{"formula": "KCuSe", "sg": "No. 194", "case": "neutral potassium monovacancy", "xc": "DFT (r2SCAN)", "vacancy-induced change in total magnetic moment [Bohr magnetons]": 0.00}
{"formula": "scheelite ZrGeO4", "case": "neutral oxygen monovacancy", "xc": "DFT (r2SCAN)", "vacancy-induced change in total magnetic moment [Bohr magnetons]": 0.00}
{"formula": "SnSb2Te4", "sg": "No. 166", "case": "neutral tellurium monovacancy", "xc": "r²SCAN+rVV10", "vacancy-induced change in total magnetic moment [Bohr magnetons]": 0.00}
{"formula": "CdZnTe2", "sg": "No. 122", "case": "neutral zinc monovacancy", "xc": "r²SCAN+rVV10", "vacancy-induced change in total magnetic moment [Bohr magnetons]": 0.00}
{"formula": "NaMgN", "sg": "No. 129", "case": "neutral nitrogen monovacancy", "xc": "DFT (r2SCAN)", "vacancy-induced change in total magnetic moment [Bohr magnetons]": 0.00}
{"formula": "ScMoO4", "sg": "No. 2", "case": "neutral oxygen monovacancy", "xc": "DFT (r2SCAN)", "vacancy-induced change in total magnetic moment [Bohr magnetons]": 2}
{"formula": "Ca2ScSbO6", "sg": "No. 14", "case": "neutral antimony monovacancy", "xc": "r²SCAN+rVV10", "vacancy-induced change in total magnetic moment [Bohr magnetons]": 1}
{"formula": "BaIr2O6", "sg": "No. 162", "case": "neutral oxygen monovacancy", "xc": "DFT (r2SCAN)", "vacancy-induced change in total magnetic moment [Bohr magnetons]": 0.00}
{"formula": "Rb2CuTaTe4", "sg": "No. 70", "case": "neutral tellurium monovacancy", "xc": "r²SCAN+rVV10", "vacancy-induced change in total magnetic moment [Bohr magnetons]": 0.00}
{"formula": "BiAlSe3", "sg": "No. 40", "case": "neutral selenium monovacancy", "xc": "HSE06+D3", "vacancy-induced change in total magnetic moment [Bohr magnetons]": 0.00}
{"formula": "SrGe2O5", "sg": "No. 64", "case": "neutral oxygen monovacancy", "xc": "DFT (r2SCAN)", "vacancy-induced change in total magnetic moment [Bohr magnetons]": 0.00}
{"formula": "KAu3In4", "sg": "No. 123", "case": "neutral gold monovacancy", "xc": "DFT (r2SCAN)", "vacancy-induced change in total magnetic moment [Bohr magnetons]": 0.00}